Computed values

We ran HISS on a near-interface Si dangling bond backed by three N, Si3N4 on the polar faces of Al0.25Ga0.75N (1.0 Å into the amorphous Si3N4 from interface 2, the N face, (000-1), of Al0.25Ga0.75N against Si3N4, total charge 0, reaction: Si-H + H′2 → Si-H′ + HH′) (remark: one path at one site in one model; not checked against measurements) and found that its energy of the initial state with respect to a lone neutral passivated site and a free H2 molecule is 0.81 eV, its TS energy vs. isolated neutral passivated site + H2(g) is 2.81 eV and its relative energy of the final state (zero = neutral passivated site alone + H2 gas) is 0.15 eV.